Compound & Symmetry & System & Method & Remark & Result \\
\hline
trigonal MoVS$_{3}$Te & P3m1 & - & PBEsol+DMFT & - & largest lasting moment of a d shell in the paramagnet 0.767 μB; largest instantaneous moment of a d shell 1.977 μB \\
monoclinic WMo$_{3}$P$_{6}$As$_{2}$ & Cm & Si$_{\mathrm{P}}$ (site 2 of 6), 1 in 18 & r²SCAN & - & lattice constant a 11.38 Å; lattice constant b 3.192 Å; lattice constant c 10.14 Å; mean distance from the doped site to its 5 nearest neighbours 2.473 Å; change in volume per atom 0.197 % \\
tetragonal KNaLaNbO$_{5}$ & P4/nmm & Ta$_{\mathrm{Nb}}$, 1 in 4 & r²SCAN & - & lattice constant a 5.797 Å; lattice constant c 8.272 Å; mean distance from the doped site to its 5 nearest neighbours 1.935 Å; change in volume per atom 0.054 % \\
Zr4AuSnC2 & P-6m2 & neutral C interstitial, 32-atom cell, from the pure elements & SOGGA & doubtful: it includes the strain energy of another functional's geometry & formation energy 0.7 eV \\
monoclinic Zr$_{2}$NiCu & P2$_{1}$/m & (100) surface, 9.9 Å film & r²SCAN & - & work function 3.9 eV \\
monoclinic YInAl$_{4}$N$_{6}$ & Cm & Sc$_{\mathrm{Al}}$ (site 1 of 2), 1 in 12 & HSE06 & - & substitution energy 0.0 eV \\
TiPdIn & P63/mmc & neutral Pd-on-Ti antisite, 36-atom cell, from the pure elements & r²SCAN & - & formation energy -0.1 eV \\
tetragonal Sr$_{3}$Mg$_{2}$ & P4/mmm & - & r²SCAN & - & theoretical band gap 0.0 eV \\
tetragonal NbAu$_{2}$ & I4/mmm & neutral Nb$_{\mathrm{Au}}$, 27-atom cell, Nb-rich & PET-OMat-S (machine-learned potential) & - & formation energy 0.1 eV \\
rhombohedral Ag$_{2}$Cu$_{7}$ & R$\bar{3}$ & - & PET-OMat-S (machine-learned potential) & - & shear modulus (Hill average) 33.97 GPa; Young's modulus (Hill average) 93.45 GPa; elastic constant C11 183.2 GPa; elastic constant C12 102.5 GPa; elastic constant C13 88.71 GPa; elastic constant C33 199.4 GPa \\
rhombohedral Ta$_{4}$MoSSe$_{9}$ & R3m & - & HSE12s & - & density of states within about 0.4 eV of the Fermi level 0.458 states/eV per atom \\
tetragonal MnPd$_{9}$Ag$_{2}$ & P4/mmm & Fe$_{\mathrm{Pd}}$ (site 1 of 4), 1 in 18 & r²SCAN & - & density of states within about 0.4 eV of the Fermi level 0.738 states/eV per atom; spin polarisation near the Fermi level -16.68 %; net spin moment of the cell 15.24 μB; largest spin moment on one atom 4.174 μB \\